U3Pb2S8 [C2/m] by r2SCAN+rVV10 → states at Fermi level with spin-orbit coupling 0.36 per eV per atom
lawsonite (CaAl2Si2O7(OH)2·H2O) [Cmcm] by r2SCAN → electron density of states mass 0.46 m_e, effective density of conduction states at 300 K 8e+18 per cm³, distance to the next conduction band 0.80 eV, hole mass 2.4 m_e, hole density of states mass 3.6 m_e, effective density of valence states at 300 K 1.7e+20 per cm³
MnTa5 [P4/mmm] by r2SCAN → states at the Fermi level 0.81 per eV per atom
SnSc3 [I4/mmm] by r2SCAN → plasma frequency 2.57 eV, rms Fermi velocity 2.44 ×10⁵ m/s, resistivity times mean free path 20.1 ×10⁻¹⁶ Ω m², lowest plasma frequency 2.44 eV, highest plasma frequency 2.64 eV, resistivity times mean free path along best axis 18.1 ×10⁻¹⁶ Ω m²
ReSrO4F [C2/m] by r2SCAN → mean electron mass 2.90 m_e
Lu2Ni12P7 [P-6] by r2SCAN → colour CIELAB (L*) 73, colour CIELAB (a*) 1, colour CIELAB (b*) 6, colour CIELAB (C*) 6
Mg14ZnSn [P-6m2] by r2SCAN → mean Bader basin volume (Mg) 12.7 Å³, mean Bader basin volume (Zn) 42.4 Å³, mean Bader basin volume (Sn) 55.6 Å³
Pu3FeBa4O12 [P-1] by r2SCAN+U → mean Bader basin volume (Ba) 23.5 Å³, mean Bader basin volume (Fe) 8.4 Å³, mean Bader basin volume (Pu) 14.9 Å³, mean Bader basin volume (O) 14.2 Å³
GaZnPtSr [R3m] by r2SCAN → daylight through a 10 nm film 52 %, width of hyperbolic range 0.00 eV, mean interband ε2 from 800 to 2500 nm 32
SrPdGa2 [R-3m] by r2SCAN → magnetisation 0.079 T, spin polarisation at Fermi level 28 %
Pd2Ni2La3Si4 [Immm] by r2SCAN → resistivity times mean free path along worst axis 21.3 ×10⁻¹⁶ Ω m²
BiCa4NSe [Cmcm] by HSE06 → calculated band gap 1.52 eV